Computed values

Within r²SCAN, AgCaSn in Imm2, #44 is found to have an Ag 4d PDOS per atom integrated over occupied states of 9.8, a centre of gravity of the occupied Ag 4d states with respect to the Fermi energy of -4.86 eV, a Sn 5s PDOS per atom integrated over occupied states of 1.6, a centre of gravity of the occupied Sn 5s states with respect to the Fermi energy of -7.25 eV, a Sn 5p PDOS per atom integrated over occupied states of 3.7 and a centre of gravity of the occupied Sn 5p states with respect to the Fermi energy of -1.92 eV. AsNi6 in P4/mmm, #123 was studied in r²SCAN, where its EFG tensor eigenvalue Vzz for As equals 0.06 ×10²¹ V/m², its EFG asymmetry parameter η at the As site equals 0.00, its size of the As NMR quadrupolar coupling CQ equals 0.441 MHz and its highest ν_NQR(As) equals 0.220 MHz. Within r²SCAN, stannite CuGaSe4Zn2 is found to have an electron band mass of 0.12 m_0. F8K2P in C2/m, #12 was studied in r²SCAN, where its K 3p PDOS per atom integrated over occupied states equals 6.0, its normalized first moment of the occupied K 3p projected density of states about the VBM equals -9.76 eV, its P 3p PDOS per atom integrated over occupied states equals 0.8, its normalized first moment of the occupied P 3p projected density of states about the VBM equals -6.47 eV, its F 2p PDOS per atom integrated over occupied states equals 5.5 and its normalized first moment of the occupied F 2p projected density of states about the VBM equals -2.73 eV.